Calculated properties

crystal  symmetry  system  method  closest gold–nitrogen distance, charge state +2 [Å]  Au off-site displacement, q = +2 [Å]  closest gold–nitrogen distance, charge state +1 [Å]  Au off-site displacement, q = +1 [Å]
wurtzite InN  P63mc  Au on In's site  r2SCAN  2.01  0.75  2.16  0.01